Calculated properties

1. ZrHfBr5Cl (Cm, No. 8): DFT (LDA) (remark: doubtful: it includes the strain energy of another functional's geometry) mixing enthalpy with respect to Amm2 Zr2Br5Cl and Amm2 Hf2Br5Cl -3.643 meV/atom